{"compound": "trigonal CaPb2PSb", "space_group": "P3m1, no. 156", "system": "lattice parameters set to CaCd2PSb values", "method": "r²SCAN+rVV10", "D(E) averaged from about 0.2 eV below to about 0.2 eV above EF [states/eV per atom]": 0.305}
{"compound": "rhombohedral Ti4VC2N3", "space_group": "R3m, no. 160", "method": "DFT-r2SCAN", "D(E) averaged from about 0.2 eV below to about 0.2 eV above EF [states/eV per atom]": 0.397}
{"compound": "TaVSe5", "space_group": "I4mm", "system": "at 4 GPa", "method": "DFT-PBE", "D(E) averaged from about 0.2 eV below to about 0.2 eV above EF [states/eV per atom]": 0.606}
{"compound": "tetragonal Mn6SnGeC2", "space_group": "P4/mmm, no. 123", "system": "uniaxial strain ε = +3% along [001]", "method": "DFT-PBE", "D(E) averaged from about 0.2 eV below to about 0.2 eV above EF [states/eV per atom]": 0.762, "spin polarization P close to the Fermi level [%]": -46.44, "maximum site-projected spin moment [Bohr magnetons]": 2.181, "strain energy per atom [meV per atom]": 8.194, "uniaxial normal stress (compression negative) [GPa]": 5.462}
{"compound": "NaTi2O3", "space_group": "P-3m1", "system": "-3.6% uniaxial strain along [11-20]", "method": "DFT (LDA)", "D(E) averaged from about 0.2 eV below to about 0.2 eV above EF [states/eV per atom]": 0.330}
{"compound": "trigonal intermetallic CuCo", "space_group": "P3m1, no. 156", "system": "lattice parameters set to RhCo values", "method": "DFT (LDA)", "D(E) averaged from about 0.2 eV below to about 0.2 eV above EF [states/eV per atom]": 0.646, "average Fermi velocity [10⁵ m/s]": 4.136, "spin polarization P close to the Fermi level [%]": -46.22, "maximum site-projected spin moment [Bohr magnetons]": 1.685}
{"compound": "rhombohedral intermetallic NbMo3", "space_group": "R-3m, no. 166", "method": "DFT-PBEsol", "D(E) averaged from about 0.2 eV below to about 0.2 eV above EF [states/eV per atom]": 0.493, "average Fermi velocity [10⁵ m/s]": 7.477}
{"compound": "tetragonal titanium gallium aluminum carbide (Ti6GaAlC2)", "space_group": "P4/mmm, no. 123", "method": "DFT-PBEsol", "D(E) averaged from about 0.2 eV below to about 0.2 eV above EF [states/eV per atom]": 0.586}
{"compound": "orthorhombic rhodium telluride (RhTe2)", "space_group": "Pnnm, no. 58", "method": "WC", "D(E) averaged from about 0.2 eV below to about 0.2 eV above EF [states/eV per atom]": 0.734}
{"compound": "D023 ZrAl3", "space_group": "I4/mmm, no. 139", "system": "biaxially strained by +1% in the (001) plane", "method": "DFT-PBEsol", "D(E) averaged from about 0.2 eV below to about 0.2 eV above EF [states/eV per atom]": 0.278, "strain energy per atom [meV per atom]": 2.805, "mean in-plane stress (negative in compression) [GPa]": 2.517}
{"compound": "orthorhombic intermetallic MnCoPdNi", "space_group": "Pmmm, no. 47", "system": "-3% (100) biaxial strain, out-of-plane dimension fixed", "method": "DFT-r2SCAN", "D(E) averaged from about 0.2 eV below to about 0.2 eV above EF [states/eV per atom]": 0.517, "average Fermi velocity [10⁵ m/s]": 4.793, "spin polarization P close to the Fermi level [%]": -46.26, "maximum site-projected spin moment [Bohr magnetons]": 3.662}
{"compound": "monoclinic Sn2C3Si3", "space_group": "Pm, no. 6", "method": "DFT-PBEsol", "D(E) averaged from about 0.2 eV below to about 0.2 eV above EF [states/eV per atom]": 0.252}
{"compound": "B2 CoAl", "space_group": "Pm-3m, no. 221", "system": "external pressure of 10 GPa", "method": "revPBE", "D(E) averaged from about 0.2 eV below to about 0.2 eV above EF [states/eV per atom]": 0.412, "average Fermi velocity [10⁵ m/s]": 3.213}
{"compound": "orthorhombic hafnium silicide (HfSi)", "space_group": "Cmmm, no. 65", "method": "MS2", "D(E) averaged from about 0.2 eV below to about 0.2 eV above EF [states/eV per atom]": 0.449, "average Fermi velocity [10⁵ m/s]": 5.148}
{"compound": "orthorhombic intermetallic MnFeCoNi", "space_group": "Pmmm, no. 47", "system": "lattice parameters set to MnFePtNi values", "method": "DFT-PBEsol", "D(E) averaged from about 0.2 eV below to about 0.2 eV above EF [states/eV per atom]": 1.213, "spin polarization P close to the Fermi level [%]": -63.63, "maximum site-projected spin moment [Bohr magnetons]": 3.345}
{"compound": "cubic lanthanum telluride (LaTe)", "space_group": "Pm-3m, no. 221", "method": "DFT-r2SCAN", "D(E) averaged from about 0.2 eV below to about 0.2 eV above EF [states/eV per atom]": 0.994, "average Fermi velocity [10⁵ m/s]": 3.844, "shear modulus (VRH average) [GPa]": 27.79, "Young's modulus E in the Hill approximation [GPa]": 72.31, "E − E_rocksalt [meV per atom]": 163.5, "Hill-averaged Poisson ratio": 0.301}
{"compound": "tetragonal BaFe2PAs", "space_group": "I4mm, no. 107", "system": "uniaxial strain ε = +3.6% along [110]", "method": "DFT-PBEsol", "D(E) averaged from about 0.2 eV below to about 0.2 eV above EF [states/eV per atom]": 0.536, "strain energy per atom [meV per atom]": 11.24, "uniaxial normal stress (compression negative) [GPa]": 5.601}
{"compound": "tetragonal intermetallic PdFeCo", "space_group": "I4mm, no. 107", "system": "lattice parameters set to MnFeCo values", "method": "DFT-PBE", "remark": "doubtful", "D(E) averaged from about 0.2 eV below to about 0.2 eV above EF [states/eV per atom]": 1.113, "spin polarization P close to the Fermi level [%]": -28.50}
{"compound": "tetragonal nickel cesium selenide (Ni2CsSe2)", "space_group": "I4/mmm, no. 139", "method": "LAK", "D(E) averaged from about 0.2 eV below to about 0.2 eV above EF [states/eV per atom]": 0.606, "spin polarization P close to the Fermi level [%]": -66.14, "maximum site-projected spin moment [Bohr magnetons]": 1.080}
{"compound": "tetragonal vanadium oxide (V2O5)", "space_group": "I4/mmm, no. 139", "system": "external pressure of 5 GPa", "method": "optB88-vdW", "D(E) averaged from about 0.2 eV below to about 0.2 eV above EF [states/eV per atom]": 0.297}
{"compound": "rhombohedral hafnium titanium carbide (HfTiC)", "space_group": "R3m, no. 160", "system": "biaxially strained by +0.5% in the (0001) plane", "method": "DFT-PBE", "D(E) averaged from about 0.2 eV below to about 0.2 eV above EF [states/eV per atom]": 0.618, "average Fermi velocity [10⁵ m/s]": 3.140, "strain energy per atom [meV per atom]": 0.738, "mean in-plane stress (negative in compression) [GPa]": 1.665}
{"compound": "tetragonal niobium titanium nitride (NbTiN2)", "space_group": "P4/mmm, no. 123", "method": "DFT-r2SCAN", "D(E) averaged from about 0.2 eV below to about 0.2 eV above EF [states/eV per atom]": 0.470, "average Fermi velocity [10⁵ m/s]": 7.773, "shear modulus (VRH average) [GPa]": 163.5, "Young's modulus E in the Hill approximation [GPa]": 417.0, "C11 [GPa]": 510.2, "C12 [GPa]": 259.6}
{"compound": "cubic InBSeF4", "space_group": "F-43m, no. 216", "method": "DFT-PBEsol", "D(E) averaged from about 0.2 eV below to about 0.2 eV above EF [states/eV per atom]": 0.084}
{"compound": "orthorhombic gold nitride (AuN2)", "space_group": "Fmmm, no. 69", "system": "lattice parameters set to AuO2 values", "method": "LAK", "D(E) averaged from about 0.2 eV below to about 0.2 eV above EF [states/eV per atom]": 0.683, "average Fermi velocity [10⁵ m/s]": 3.516}
{"compound": "orthorhombic intermetallic Fe2PtPd3Ni2", "space_group": "Pmm2, no. 25", "system": "+1.6% (001) biaxial strain, out-of-plane dimension fixed", "method": "DFT-PBEsol", "D(E) averaged from about 0.2 eV below to about 0.2 eV above EF [states/eV per atom]": 0.865, "spin polarization P close to the Fermi level [%]": -58.88, "maximum site-projected spin moment [Bohr magnetons]": 3.165, "strain energy per atom [meV per atom]": 8.985, "mean in-plane stress (negative in compression) [GPa]": 6.835}
{"compound": "cubic technetium nitride (TcN)", "space_group": "Pm-3m, no. 221", "method": "DFT-PBE", "D(E) averaged from about 0.2 eV below to about 0.2 eV above EF [states/eV per atom]": 0.661}
{"compound": "monoclinic Ru2BSb", "space_group": "P2_1, no. 4", "method": "RPBE", "D(E) averaged from about 0.2 eV below to about 0.2 eV above EF [states/eV per atom]": 0.824}
{"compound": "tetragonal lead phosphide (Pb4P)", "space_group": "I4/mmm, no. 139", "method": "rSCAN", "D(E) averaged from about 0.2 eV below to about 0.2 eV above EF [states/eV per atom]": 0.407}
{"compound": "orthorhombic ordered YMg1.5Cd2.5", "space_group": "Amm2, no. 38", "method": "DFT-r2SCAN", "D(E) averaged from about 0.2 eV below to about 0.2 eV above EF [states/eV per atom]": 0.486}
{"compound": "NbMoSe2Te2", "space_group": "P3m1", "method": "rev-vdW-DF2", "D(E) averaged from about 0.2 eV below to about 0.2 eV above EF [states/eV per atom]": 0.571}
{"compound": "NbSTe", "space_group": "P63mc", "method": "DFT-PBEsol", "D(E) averaged from about 0.2 eV below to about 0.2 eV above EF [states/eV per atom]": 1.104}
{"compound": "hcp Pd", "space_group": "P63/mmc", "system": "at 6 GPa", "method": "DFT-r2SCAN", "D(E) averaged from about 0.2 eV below to about 0.2 eV above EF [states/eV per atom]": 2.087, "average Fermi velocity [10⁵ m/s]": 2.508}